Computed values

With r2SCAN, we obtain for LuTiGe (P4/nmm, No. 129) a DOS within ~0.2 eV of EF of 0.733 states/eV per atom, a direction-averaged ωp of 2.647 eV, a ħω_p,ab of 2.972 eV, a free-carrier plasma energy in the c direction of 1.830 eV, a directionally averaged resistivity–mean free path product of 22.03 10⁻¹⁶ Ω m² and an in-plane ρλ product of 17.56 10⁻¹⁶ Ω m².

Calculations on Ba2CaH6 (Fm-3m, No. 225) with optB88-vdW yield a V/N of 16.9 A^3/atom.